{"compound": "Ti6C", "space_group": "R-3", "method": "the learned potential PET-MAD, at its own relaxed structure and not DFT's", "MLIP-relaxed volume [Å³ per atom]": 15.83, "formation energy ΔEf with structures relaxed and evaluated by a machine-learned interatomic potential [eV per atom]": -0.254, "energy relative to competing phases from a machine-learning potential at its own optimized geometries [meV per atom]": 73}
{"compound": "Tl₂HfBr₆ (thallium hafnium bromide)", "space_group": "No. 225", "method": "DFT-HSE06", "theoretical bandgap energy [eV]": 4.07}
{"compound": "RbFeSe₂ (rubidium iron selenide)", "space_group": "No. 71", "method": "r²SCAN+rVV10", "ΔHf [eV per atom]": -0.92}
{"compound": "TlRbC₄O₄", "space_group": "No. 12", "method": "HSE06, on the structure from r²SCAN, of the electrons alone, at long wavelengths", "optical birefringence from the HSE06 hybrid functional": 0.300, "refractive index n (HSE06)": 1.721}
{"compound": "In₃Bi₂ intermetallic", "space_group": "No. 164", "method": "PBEsol with the coupling to phonons", "γ [mJ/(mol K²)]": 7.76}
{"compound": "CaBeO2", "space_group": "I-42d", "method": "DFT-r2SCAN", "volume per atom [Å³ per atom]": 10.1}
{"compound": "NaZn4Sb3", "space_group": "P63/mmc", "method": "DFT-r2SCAN", "hyperbolic window width ΔE [eV]": 0.00, "C* (CIE L*C*h)": 6, "L* colour parameter": 72, "colour coordinate a*": -2, "CIELAB b*": -5, "solar absorptance of a flat surface [%]": 60}
{"compound": "Na2TaNbO6", "space_group": "R-3", "system": "gap: G0W0", "method": "the Bethe-Salpeter equation (on r²SCAN's bands)", "S1 exciton binding energy (BSE) [eV]": 1.459, "energy of the first bright exciton relative to the lowest singlet exciton [meV]": 141, "offset above S1 of the lowest singlet exciton that is not optically dark [meV]": 38, "total oscillator strength of the first bright excitonic transition [per nm³]": 0.27, "oscillator strength of the first bright exciton along its strongest polarization direction [per nm³]": 0.4, "singlet–triplet energy gap ΔEST [meV]": 247.8}
{"compound": "LuOAt", "space_group": "No. 59", "method": "r²SCAN+D4", "theoretical bandgap energy [eV]": 2.94}
{"compound": "Ir₂Te₂BrCl", "space_group": "No. 25", "method": "r²SCAN+rVV10", "net spin moment [μB/atom]": 0.00}
{"compound": "YScB₄ (yttrium scandium boride)", "space_group": "No. 191", "method": "DFT-PBEsol", "ω_log [meV]": 45.4, "λL (clean limit) [nm]": 43, "clean-limit coherence length [nm]": 2779, "λep⟨(ħω)²⟩ [meV²]": 1056}
{"compound": "LaTiVO₆ (lanthanum titanium vanadium oxide)", "space_group": "No. 8", "method": "DFT-r2SCAN", "ω_max(Γ) without LO-TO splitting [1/cm]": 823}
{"compound": "TiMoC2", "space_group": "P63/mmc", "method": "PBEsol, fully quasi-harmonic", "mean linear thermal expansion coefficient at room temperature (full QHA, PBEsol) [×10⁻⁶ K⁻¹]": 4.8}
{"compound": "tetragonal PbTiO3", "space_group": "P4mm", "method": "DFT-r2SCAN", "electron DOS mass [m_e]": 3.27, "m*e along the lightest axis [m_e]": 0.69, "vertical energy gap from the conduction band edge to the next band up [eV]": 1.01, "m*_DOS,h [m_e]": 0.97, "smallest principal effective mass of holes [m_e]": 0.46, "highest hole effective mass in any crystal direction [m_e]": 1.08}
{"compound": "MgSnN2", "space_group": "Pna21", "method": "DFT-r2SCAN", "ρ [g/cm3]": 5.10, "cohesive energy [eV per atom]": 4.14}
{"compound": "Nb4CoGe", "space_group": "P4/mcc", "method": "a learned potential, on a structure that the potential relaxed and DFT didn't", "volume after relaxation with a machine-learning interatomic potential instead of DFT [Å³ per atom]": 16.16, "energy of formation ΔEf from a machine-learned interatomic potential at the geometry optimized with that potential rather than DFT [eV per atom]": -0.279, "MLIP energy above competing phases (MLIP-relaxed structure, no DFT relaxation) [meV per atom]": 38}
{"compound": "TlZnMoO₅H", "space_group": "No. 144", "method": "DFT-r2SCAN", "electronic dielectric permittivity εel (r2SCAN meta-GGA)": 3.57}
{"compound": "LiPdF2", "space_group": "R-3m", "method": "DFT-r2SCAN", "volume per atom [Å³ per atom]": 10.6}
{"compound": "NaLi₃Zr₂N₄ (sodium lithium zirconium nitride)", "space_group": "No. 156", "method": "DFT-HSE06", "theoretical bandgap energy [eV]": 1.82}
{"compound": "NaGeP", "space_group": "No. 160", "method": "DFT-r2SCAN", "volume per atom [Å³ per atom]": 21.7}
{"compound": "Pb₃Sb₂Te₆", "space_group": "No. 10", "method": "r²SCAN+rVV10", "volume per atom [Å³ per atom]": 35.5}
{"compound": "ZnSrSbH", "space_group": "No. 156", "method": "r²SCAN+rVV10", "ρ [g/cm3]": 5.45, "decomposition energy ΔEd (compound minus competing phases) [meV per atom]": -95, "cohesive energy [eV per atom]": 2.95}
{"compound": "CuAuGa₈ intermetallic", "space_group": "No. 65", "method": "DFT-r2SCAN", "mean absorption cross section per unit volume of a small sphere in water at wavelengths from 700 to 1350 nm [μm² per μm³]": 2.2, "mean absorption cross section per unit volume of a small sphere in water at wavelengths from 400 to 700 nm [μm² per μm³]": 8.0}
{"compound": "Hf₃Nb₄Ag intermetallic", "space_group": "No. 123", "method": "PBEsol with the coupling to phonons", "γ [mJ/(mol K²)]": 36.60}
{"compound": "HfZrCl₆ (hafnium zirconium chloride)", "space_group": "No. 162", "method": "r²SCAN+rVV10", "net spin moment [μB/atom]": 0.00}
{"compound": "LiAl₅ intermetallic", "space_group": "No. 65", "method": "DFT-r2SCAN", "intraband plasma energy at the r2SCAN level [eV]": 9.44, "r2SCAN resistivity of a square wire of width 8 nm at room temperature [micro-ohm cm]": 12.9, "Ziman resistivity ρe-ph at T = 77 K (r²SCAN) [micro-ohm cm]": 0.53, "phonon-limited temperature coefficient of resistivity α (r2SCAN, 300 K) [% per K]": 0.396, "Drude momentum relaxation time at room temperature calculated with r²SCAN [fs]": 10.0, "ratio of the resistivity along the least conductive direction to that along the most conductive": 1.25}
{"compound": "CsCl-type LuPd", "space_group": "Pm-3m", "method": "DFT-r2SCAN", "net spin moment [μB/atom]": 0.00}
{"compound": "YTi2O5F", "space_group": "Pmc21", "method": "DFT-r2SCAN", "ΔHf [eV per atom]": -3.55}
{"compound": "RaThTe4", "space_group": "P21", "method": "r²SCAN+rVV10", "volume per atom [Å³ per atom]": 34.8}
{"compound": "NaBCNH₃", "space_group": "No. 164", "method": "DFT-HSE06", "theoretical minimum direct band gap [eV]": 6.97, "ρ [g/cm3]": 1.22, "decomposition energy ΔEd (compound minus competing phases) [meV per atom]": 299}
{"compound": "Hf₃Pt₃ZnSb₂ (hafnium platinum zinc antimonide)", "space_group": "No. 44", "method": "DFT-HSE06", "theoretical minimum direct band gap [eV]": 0.97, "ρ [g/cm3]": 12.75, "decomposition energy ΔEd (compound minus competing phases) [meV per atom]": -64}
{"compound": "perite BiPbO₂Cl", "method": "r²SCAN, of the electrons alone, at long wavelengths", "refractive index (RI)": 2.282, "birefringence": 0.121}